The reaction MoCl5 → MoCl4* + Cl* on ruthenium (0001) with 100% of its fcc hollows filled by adsorbed H (1.01 nm² surface unit cell) was studied in r2SCAN+rVV10, where its net Bader charge of the reacting Ru atom at the TS equals 0.24 e, its net Bader charge of the reacting Mo atom at the TS equals 1.90 e and its net Bader charge of the reacting Cl atom at the TS equals -0.48 e.